DFT results

| compound | space group | method | share of F p in the valence edge [%] |
|---|---|---|---|
| CuLiF4 | P2_1/c | r2SCAN meta-GGA | 82 |
| CuKF4 | P4/mbm | r2SCAN meta-GGA | 69 |